DFT results

freestanding ZrO2 membrane with (111) faces and 5 cation layers, derived from the polar oIII polymorph (Pca2_1), [001] polar axis, added O coverage of 4 per 46 Å² on each face, bound as peroxide / r²SCAN+rVV10 (remark: not checked against measurements; includes the effect of the field from its faces' net charge) / excess normal force per unit width per face along the 7.17 Å cell edge (positive in tension): -0.63 N/m / surface excess stress per side of the slab, at right angles to the 7.17 Å cell axis (negative if compressive): -1.16 N/m / absolute off-diagonal in-plane component of the excess stress tensor per face, with one axis along the 7.17 Å cell edge: 0.53 N/m